compound  space group  method  remark  energy of mixing from SrSnO3 and PbSnO3 in the I4/mcm structure [meV/atom]
SrPbSn2O6  I-42m  DFT-HSE06  doubtful: the cell and its end members may not have kept one structure  -1.830